We ran r2SCAN meta-GGA on an isolated sheet of Ge₂In₂S₅ and found that its mean in-plane Young's modulus of the sheet is 62.16 N/m.